Calculations on the dissociation of adsorbed cyclo[CH(SiH₃)CHCHCHCH] into adsorbed Cp and SiH₃ on the Si-terminated TiSi(210) surface (lattice parameters b < c < a) with rev-vdW-DF2 (remark: not checked against measurements) yield a Δ_rE for separately adsorbed species of -0.65 eV. Calculations on the reaction H* + H* → H2(g) (recombinative desorption) at the two atoms of one dimer (Si-H and Si-H) on H-covered Si0.75Ge0.25(001)-2×1 (2.41 nm² cell) with ωB97M-V//r2SCAN+rVV10 (remark: not checked against measurements; one random arrangement of the alloy) yield a reaction energy ΔE_r to the isolated products of 2.35 eV, a reaction energy ΔE before by-product desorption, products adsorbed of 2.27 eV and a desorption energy E_des (gaseous product) of 0.08 eV. With RPBE//rev-vdW-DF2, we obtain for the surface dissociation step B2(ad) → 2 B(ad) on rhodium(111) (remark: not checked against measurements) a Δ_rE for separately adsorbed species of 0.02 eV. Calculations on the reaction [C4H12NSi]* + Mo(PhEt)2 → [C4H12NSi]Mo(PhEt)* + PhEt (Mo(PhEt)2 = bis(ethylbenzene)molybdenum) at a full inhibitor layer of bis(dimethylamino)dimethylsilane (bound by SiMe2(NMe2)2 + H* → SiC4H12N* + C2H7N; 2.1 per nm²) on amorphous SiO2 with 4.1 OH per nm² (1.45 nm² cell) with r2SCAN+rVV10 (remark: not checked against measurements; one patch of a glass that a learned potential made; the slab has a lower form) yield a net reaction energy with reactants and products at infinite separation of 1.72 eV.